Computed values

[r²SCAN+D3(BJ)] K₂NbCl₆ in P3̄m1, #164, neutral H interstitial, 27-atom host supercell: maximum host-atom displacement Δr_max = 0.343 Å
[DFT (r2SCAN)] Ge2Si5C in Amm2, neutral H interstitial, 32-atom cell: maximum host-atom displacement Δr_max = 1.211 Å
[DFT (r2SCAN)] K2ZnF4 in I4/mmm, neutral F vacancy (2-fold site), 35-atom cell: maximum host-atom displacement Δr_max = 0.158 Å
[DFT (r2SCAN)] Cu₆InO₈Cl in Fm3̄m, #225, neutral He interstitial, 32-atom host supercell: maximum host-atom displacement Δr_max = 0.623 Å
[r²SCAN+rVV10] W3MoSe2Te6 in P3m1, neutral W interstitial, 36-atom cell: maximum host-atom displacement Δr_max = 1.867 Å
[DFT (r2SCAN)] RbCrSe₂ in R3̄m, #166, neutral interstitial Rb, 28-atom host supercell: maximum host-atom displacement Δr_max = 0.675 Å
[DFT (r2SCAN)] Au₂AgTe₄ in C2/c, #15, neutral interstitial Au, 28-atom host supercell: maximum host-atom displacement Δr_max = 1.609 Å
[DFT (r2SCAN)] LiAcSbH in P3m1, neutral Li interstitial, 32-atom cell: maximum host-atom displacement Δr_max = 0.807 Å
[DFT (r2SCAN)] SrY₂Ag₂Al₇ in C2/m, #12, neutral interstitial Sr, 36-atom host supercell: maximum host-atom displacement Δr_max = 1.270 Å
[DFT (r2SCAN)] CrNi₃S₄ in P4̄3m, #215, neutral B interstitial, 32-atom host supercell: maximum host-atom displacement Δr_max = 1.090 Å
[DFT (PBEsol)] AuAg₅Zn₆ in P1̄, #2, neutral Zn vacancy (12-fold site), 24-atom host supercell: maximum host-atom displacement Δr_max = 0.453 Å
[DFT (PBEsol)] La₄B₂N₅ in C2/m, #12, neutral interstitial N, 33-atom host supercell: maximum host-atom displacement Δr_max = 0.630 Å